First-principles data

Co on Al's site in rhombohedral LaAlO3 in R-3c (net spin 2 μB at charge 0 and 3 μB at charge -1, in a metastable form at charge 0) was studied in HSE06 + one-dimensional multiphonon theory (remark: a lower electronic state was found; such values missed their lab check badly, and real capture can be far faster), where its σn (direct multiphonon, 300 K, q = 0) equals 3e-24 cm², its σn (direct multiphonon, 450 K, q = 0) equals 3.4e-23 cm², its electron capture coefficient Cn at 300 K by direct multiphonon capture, initial charge state 0 equals 4.6e-17 cm³/s and its local Arrhenius activation energy of the electron-capture cross-section σn at about 300 K, trap charge 0 before capture equals 0.13 eV. Within r2SCAN + one-dimensional multiphonon theory with HSE06 coupling, a C atom occupying an O lattice site adjacent to a P atom occupying a Si lattice site in quartz (O2Si) in P3221 (total magnetic moment 2 μB for q = +1 and 1 μB for q = 0) (remark: from an extrapolated curve; other routes probably dominate; such values missed their lab check badly, and real capture can be far faster) is found to have a σn (direct multiphonon, 300 K, q = +1) of 3.1e-24 cm².